Computed values

- the gas-phase protolysis Al(C2H5)3 + CH3C(O)OH → Al(CH3C(O)O)(C2H5)2 + C2H6: ωB97M-V//ωB97X-D3(BJ) 298 K reaction enthalpy -232.5 kJ/mol, reaction Gibbs free energy (T = 100 °C, p = 1 bar) -217.5 kJ/mol, reaction Gibbs free energy (T = 200 °C, p = 1 bar) -213.7 kJ/mol, reaction Gibbs free energy (T = 300 °C, p = 1 bar) -209.7 kJ/mol, reaction Gibbs free energy (T = 400 °C, p = 1 bar) -205.8 kJ/mol
- the gas-phase silylation BBr3 + SiHCl3 → BBr2SiCl3 + HBr: ωB97M-V//ωB97X-D3(BJ) (remark: not checked against measurements) 298 K reaction enthalpy 74.3 kJ/mol, reaction Gibbs free energy (T = 100 °C, p = 1 bar) 77.7 kJ/mol, reaction Gibbs free energy (T = 200 °C, p = 1 bar) 79.5 kJ/mol, reaction Gibbs free energy (T = 300 °C, p = 1 bar) 81.3 kJ/mol, reaction Gibbs free energy (T = 400 °C, p = 1 bar) 83.2 kJ/mol
- bimolecular gas-phase exchange PtH3F3 + SiH4 → PtH4F2 + SiH3F: ωB97M-V//ωB97X-D3(BJ) (remark: not checked against measurements; a species has a lower, rearranged form; strong spin-orbit coupling is left out; a species is a high-lying triplet, not what would really form) 298 K reaction enthalpy -225.3 kJ/mol, reaction Gibbs free energy (T = 100 °C, p = 1 bar) -231.9 kJ/mol, reaction Gibbs free energy (T = 200 °C, p = 1 bar) -233.7 kJ/mol, reaction Gibbs free energy (T = 300 °C, p = 1 bar) -235.5 kJ/mol, reaction Gibbs free energy (T = 400 °C, p = 1 bar) -237.3 kJ/mol
- gas-phase abstraction pathway from GeH4 + F to GeH3 + HF: CCSD(T)//ωB97X-D3(BJ) 298 K reaction enthalpy -205.9 kJ/mol
- formation of Si(CH3)3 and GeH3Cl from SiCl(CH3)3 and GeH3 via gas-phase abstraction: r2SCAN-D4//ωB97X-D3(BJ) 298 K reaction enthalpy 81.6 kJ/mol
- gas-phase activation of PH3 by Ir(acac)(CO)2 to give the oxidative-addition product IrH(acac)(PH2)(CO)2, acac: acetylacetonate: PW6B95-D3(BJ)//ωB97X-D3(BJ) (remark: the same calculation in ωB97M-V missed its lab check on transition metals' reaction enthalpies) 298 K reaction enthalpy -6.7 kJ/mol
- bimolecular gas-phase exchange NiCl2 + AlI3 → NiClI + AlClI2: CCSD(T)//ωB97X-D3(BJ) (remark: not checked against measurements) 298 K reaction enthalpy -26.7 kJ/mol
- gas-phase protolysis TiCpCl3 + HBr → TiCpBrCl2 + HCl: CCSD(T)//ωB97X-D3(BJ) (remark: the same calculation in ωB97M-V missed its lab check on transition metals' reaction enthalpies) 298 K reaction enthalpy -6.1 kJ/mol
- gas-phase oxidative addition of N2H4 to Rh(CH2CHCH2)(CO) to form Rh(CH2CHCH2)(NH2)2(CO): CCSD(T)//ωB97X-D3(BJ) (remark: the same calculation in ωB97M-V missed its lab check on transition metals' reaction enthalpies; a species has a lower, rearranged form) 298 K reaction enthalpy -129.1 kJ/mol
- formation of Zn(CH3CH)(C2H5) and NH3 from Zn(C2H5)2 and NH2 via gas-phase abstraction: ωB97M-V//ωB97X-D3(BJ) 298 K reaction enthalpy -50.9 kJ/mol, reaction Gibbs free energy (T = 100 °C, p = 1 bar) -56.3 kJ/mol, reaction Gibbs free energy (T = 200 °C, p = 1 bar) -57.6 kJ/mol, reaction Gibbs free energy (T = 300 °C, p = 1 bar) -59.0 kJ/mol, reaction Gibbs free energy (T = 400 °C, p = 1 bar) -60.3 kJ/mol
- bimolecular gas-phase exchange GaF3 + Ga(CH3)3 → Ga(CH3)F2 + Ga(CH3)2F: ωB97M-V//ωB97X-D3(BJ) (remark: not checked against measurements) 298 K reaction enthalpy -74.3 kJ/mol, reaction Gibbs free energy (T = 100 °C, p = 1 bar) -81.9 kJ/mol, reaction Gibbs free energy (T = 200 °C, p = 1 bar) -83.9 kJ/mol, reaction Gibbs free energy (T = 300 °C, p = 1 bar) -85.8 kJ/mol, reaction Gibbs free energy (T = 400 °C, p = 1 bar) -87.7 kJ/mol
- the gas-phase protolysis Rh(C2H4)2Cp + CH3SH → Rh(C2H4)2(CH3S) + CpH: PBE0-D3(BJ)//ωB97X-D3(BJ) (remark: the same calculation in ωB97M-V missed its lab check on transition metals' reaction enthalpies) 298 K reaction enthalpy 111.3 kJ/mol
- gas-phase protolysis TiCp(OH)Cl2 + H2O → TiCp(OH)2Cl + HCl: ωB97M-V//ωB97X-D3(BJ) (remark: this method missed its lab check on transition metals' reaction enthalpies) 298 K reaction enthalpy 29.1 kJ/mol, reaction Gibbs free energy (T = 100 °C, p = 1 bar) 30.3 kJ/mol, reaction Gibbs free energy (T = 200 °C, p = 1 bar) 30.3 kJ/mol, reaction Gibbs free energy (T = 300 °C, p = 1 bar) 30.1 kJ/mol, reaction Gibbs free energy (T = 400 °C, p = 1 bar) 29.8 kJ/mol
- formation of GeH3SiCl3 from SiHCl3 and GeH2 via gas-phase insertion: CCSD(T)//ωB97X-D3(BJ) 298 K reaction enthalpy -177.8 kJ/mol
- gas-phase protolysis Rh(acac)(cod) + CH3CH(CH3)OH → Rh(CH3CH(CH3)O)(cod) + Hacac, Hacac: acetylacetone (enol), acac: acetylacetonate, cod: 1,5-cyclooctadiene: r2SCAN-D4//ωB97X-D3(BJ) (remark: the same calculation in ωB97M-V missed its lab check on transition metals' reaction enthalpies) 298 K reaction enthalpy 117.9 kJ/mol
- protonolysis reaction MoCl3F3(g) + HCl(g) → MoCl4F2(g) + HF(g): CCSD(T)//ωB97X-D3(BJ) (remark: the same calculation in ωB97M-V missed its lab check on transition metals' reaction enthalpies) 298 K reaction enthalpy 12.8 kJ/mol
- gas-phase abstraction Ru(C6H6)(chd) + O → Ru(cyclo[CH2CHCHCHCHCH])(C6H6) + OH, chd: 1,3-cyclohexadiene: ωB97M-V//ωB97X-D3(BJ) (remark: this method missed its lab check on transition metals' reaction enthalpies) 298 K reaction enthalpy -76.8 kJ/mol, reaction Gibbs free energy (T = 100 °C, p = 1 bar) -87.7 kJ/mol, reaction Gibbs free energy (T = 200 °C, p = 1 bar) -90.8 kJ/mol, reaction Gibbs free energy (T = 300 °C, p = 1 bar) -94.0 kJ/mol, reaction Gibbs free energy (T = 400 °C, p = 1 bar) -97.2 kJ/mol
- the gas-phase oxidative addition TaHCp2 + Cl2 → TaHCp2Cl2: PBE0-D3(BJ)//ωB97X-D3(BJ) (remark: the same calculation in ωB97M-V missed its lab check on transition metals' reaction enthalpies; strong spin-orbit coupling is left out) 298 K reaction enthalpy -447.9 kJ/mol
- gas-phase abstraction Ti(CH3)2Cp2 + CH3 → Ti(CH2)(CH3)Cp2 + CH4: PW6B95-D3(BJ)//ωB97X-D3(BJ) (remark: the same calculation in ωB97M-V missed its lab check on transition metals' reaction enthalpies) 298 K reaction enthalpy -39.7 kJ/mol
- gas-phase protolysis Ni(CH2CHCH2)Cp + CH3SH → Ni(CH2CHCH2)(CH3S) + CpH: r2SCAN-D4//ωB97X-D3(BJ) (remark: the same calculation in ωB97M-V missed its lab check on transition metals' reaction enthalpies) 298 K reaction enthalpy 84.0 kJ/mol
- the gas-phase abstraction SiH2I2 + SiCl3 → SiH2I + SiCl3I: ωB97M-V//ωB97X-D3(BJ) 298 K reaction enthalpy -2.6 kJ/mol, reaction Gibbs free energy (T = 100 °C, p = 1 bar) -2.6 kJ/mol, reaction Gibbs free energy (T = 200 °C, p = 1 bar) -2.7 kJ/mol, reaction Gibbs free energy (T = 300 °C, p = 1 bar) -2.8 kJ/mol, reaction Gibbs free energy (T = 400 °C, p = 1 bar) -3.0 kJ/mol
- protonolysis reaction SiF4(g) + PH3(g) → PH2SiF3(g) + HF(g): ωB97M-V//ωB97X-D3(BJ) 298 K reaction enthalpy 129.3 kJ/mol, reaction Gibbs free energy (T = 100 °C, p = 1 bar) 122.7 kJ/mol, reaction Gibbs free energy (T = 200 °C, p = 1 bar) 120.7 kJ/mol, reaction Gibbs free energy (T = 300 °C, p = 1 bar) 118.4 kJ/mol, reaction Gibbs free energy (T = 400 °C, p = 1 bar) 116.0 kJ/mol
- the gas-phase protolysis TiBr2Cl2 + HCl → TiBrCl3 + HBr: PW6B95-D3(BJ)//ωB97X-D3(BJ) (remark: the same calculation in ωB97M-V missed its lab check on transition metals' reaction enthalpies) 298 K reaction enthalpy 1.4 kJ/mol
- bimolecular gas-phase exchange RuH2F3 + SiH4 → RuH3F2 + SiH3F: PBE0-D3(BJ)//ωB97X-D3(BJ) (remark: not checked against measurements; a species has a lower, rearranged form; a species is a high-lying doublet, not what would really form) 298 K reaction enthalpy -247.0 kJ/mol